First-principles data

With DFT-PBE, we obtain for AuCu2Sn (#38) a longest Sn bond length in the first coordination shell of 3.145 angstrom. Calculations on SnGe2O6 (#15) ((001) in-plane biaxial strain of -0.5%) with DFT-PBEsol yield a longest Sn bond length in the first coordination shell of 2.135 angstrom and an out-of-plane strain ε⊥ for the (001) orientation of 0.221 %. With rev-vdW-DF2, we obtain for Sn4AsF4Cl (#8) ((010) in-plane biaxial strain of +3%) a longest Sn bond length in the first coordination shell of 2.961 angstrom and an out-of-plane strain ε⊥ for the (010) orientation of -1.480 %. Calculations on Au3Ag3Sn2 (#25) with DFT-PBEsol yield a longest Sn bond length in the first coordination shell of 3.060 angstrom. Calculations on Ag3Cu3Sn2 (Pm) (+1% uniaxial strain along [001]) with DFT-r2SCAN yield a longest Sn bond length in the first coordination shell of 3.136 angstrom and a mean strain normal to the load axis of -0.388 %. With DFT-PBEsol, we obtain for CuSn4 (#68) a longest Sn bond length in the first coordination shell of 3.284 angstrom. With DFT-PBE, we obtain for Ge5SnN8 (Pm) (-1% biaxial strain in the (100) plane) a longest Sn bond length in the first coordination shell of 2.043 angstrom and an out-of-plane strain ε⊥ for the (100) orientation of 0.784 %. With DFT-r2SCAN, we obtain for Sn2Ge3S2Te3 (#8) (-1.6% uniaxial deformation along [010]) a longest Sn bond length in the first coordination shell of 3.361 angstrom and a mean strain normal to the load axis of 0.683 %. With DFT-r2SCAN, we obtain for Sn2SiGeO8 (#47) (-0.5% uniaxial deformation along [100]) a longest Sn bond length in the first coordination shell of 2.050 angstrom and a mean strain normal to the load axis of 0.178 %. Calculations on alpha-PbO2-type tin dioxide (-2.25% uniaxial deformation along [100]) with DFT-r2SCAN yield a longest Sn bond length in the first coordination shell of 2.101 angstrom and a mean strain normal to the load axis of 0.867 %. Calculations on SnSi3Ge4 (#38) ((010) in-plane biaxial strain of +1.2%) with DFT-PBE yield a longest Sn bond length in the first coordination shell of 2.621 angstrom and an out-of-plane strain ε⊥ for the (010) orientation of -0.545 %. Calculations on PdAuSn8 (#21) ((001) in-plane biaxial strain of +1%) with DFT-PBE yield a longest Sn bond length in the first coordination shell of 3.115 angstrom and an out-of-plane strain ε⊥ for the (001) orientation of -0.941 %. Calculations on Cr3SnO8 (#12) (external pressure of 9 GPa) with DFT-PBEsol yield a longest Sn bond length in the first coordination shell of 2.039 angstrom and a (V − V0)/V0 of -3.602 %. With DFT-PBEsol, we obtain for In3Sn2 (#69) ((001) in-plane biaxial strain of +1.6%) a longest Sn bond length in the first coordination shell of 3.441 angstrom and an out-of-plane strain ε⊥ for the (001) orientation of -2.341 %. With DFT-PBEsol, we obtain for Cs6ZnSnS6 (#8) ((100) in-plane biaxial strain of +2.4%) a longest Sn bond length in the first coordination shell of 2.422 angstrom and an out-of-plane strain ε⊥ for the (100) orientation of -1.937 %. Calculations on Cu4In3Sn (#25) (-1% uniaxial deformation along [100]) with DFT-PBE yield a longest Sn bond length in the first coordination shell of 2.821 angstrom and a mean strain normal to the load axis of 0.318 %. Calculations on SnSi2O6 (C222) (+1.6% biaxial strain in the (001) plane) with DFT-PBEsol yield a longest Sn bond length in the first coordination shell of 1.931 angstrom and an out-of-plane strain ε⊥ for the (001) orientation of -2.186 %. With DFT-PBEsol, we obtain for Li2Sn2O5 (#37) (+0.5% uniaxial deformation along [010]) a longest Sn bond length in the first coordination shell of 2.005 angstrom and a mean strain normal to the load axis of -0.238 %. With DFT-PBE, we obtain for Hf3SnO8 (#38) (+1.5% uniaxial deformation along [001]) a longest Sn bond length in the first coordination shell of 2.079 angstrom and a mean strain normal to the load axis of -0.158 %. With DFT-PBE, we obtain for HfSnS4 (#65) (external pressure of 1 GPa) a longest Sn bond length in the first coordination shell of 2.666 angstrom and a (V − V0)/V0 of -1.353 %. With DFT-PBE, we obtain for SnGe2Si3N8 (#6) ((010) in-plane biaxial strain of -1.2%) a longest Sn bond length in the first coordination shell of 2.026 angstrom and an out-of-plane strain ε⊥ for the (010) orientation of 0.427 %. With DFT-PBE, we obtain for Sn3Ge3Si4 (#44) a longest Sn bond length in the first coordination shell of 2.646 angstrom. Calculations on AuCu3Sn4 (#12) ((001) in-plane biaxial strain of -2.25%) with DFT-PBEsol yield a longest Sn bond length in the first coordination shell of 2.815 angstrom. With DFT-PBE, we obtain for SnGe13 (#8) ((010) in-plane biaxial strain of -3%) a longest Sn bond length in the first coordination shell of 2.607 angstrom and an out-of-plane strain ε⊥ for the (010) orientation of 1.742 %.